DFT results

solid Ta(C5Me5)(C7H7) (C7H7 has SMILES C1=CC=C[CH-]C=C1), molecular crystal, space group Pnma, 4 formula units per primitive cell, an ordered model of a disordered crystal by rev-vdW-DF2 (remark: this method missed its lab check on differences between like compounds; this functional's sublimation energies depend on the pseudopotentials) => energy change of a free molecule on relaxing from its shape in the crystal -2.6 kJ/mol